Computed values

Formula; Symmetry; Method; Remark; Theoretical density [g/cm³]
Eu3S2F4; I4/mmm, No. 139; r²SCAN; -; 6.43
La2IrAuZn4; Amm2; r²SCAN; elastically unstable; 9.59
CrAlF5; Immm, No. 71; r2SCAN+U; -; 3.45
Ti2O6P; C2/m, No. 12; r2SCAN+U; -; 2.14
Au2In2Bi; Cmc21; r²SCAN; elastically unstable; 11.7
FeBiSr2O6; Fm-3m, No. 225; r2SCAN+U; -; 6.68
Fe15O16; C2/m; r2SCAN+U; -; 5.52
Cr2Sr3O8; P1, No. 1; r2SCAN+U; -; 4.56